Calculated properties

When the reaction SnCl2(g) + H* → SnHCl2* (insertion in a surface bond) at a surface Ge atom on Ge(110)-H surface (1.36 nm² slab cell) is calculated with HSE06-D3(BJ)//r²SCAN+rVV10 with a CCSD(T) cluster correction (remark: not checked against measurements), the activation barrier (from the adsorbed state) is 1.59 eV, the transition-state energy (relative to the separated reactants) is 0.91 eV and the reverse barrier is 1.61 eV.
When the etch step (*O)2SiF2 + HF(g) → (*O)SiF3 + *OH (HF breaking the Si-O back bond, with a neighbouring group of the surface as the proton's relay; once the site has reacted with 1 HF) on amorphous SiO2 with 1.4 free OH per nm² (at the Si that starts bonded to F at 1.58, F at 1.58, O at 1.59 and O at 1.60 Å, whose 1.60 Å bond breaks, 1.45 nm² cell) is calculated with r²SCAN+rVV10 (remark: this method missed its lab check on barriers; one patch of a glass that a learned potential made; one site of one small amorphous model; other bonds change too; the surface is metastable, as it has a lower form), the activation barrier (from the adsorbed state) is 1.35 eV, the transition-state energy (relative to the separated reactants) is 0.89 eV and the overall barrier (largest rise from any state to a later one) is 1.35 eV.